Calculations on a C atom (in C3H9Si; bonded to 3 H and Si; one of 3 alike) of the adsorbed product of the step N-H* + SiMe3(NMe2) → N-SiMe3* + HNMe2 on AlN(10-10) with one NH2 adsorbed at each top-layer Al site and one H at each top-layer N site (adsorbate coverage of 1.08 per nm²) with r²SCAN ΔSCF on r²SCAN+rVV10 geometries (remark: not checked against measurements; the product may have lower forms) yield an initial-state contribution to the C 1s core-level shift relative to C bonded to 3 H and Si in gas-phase SiMe3(NMe2) of -0.25 eV.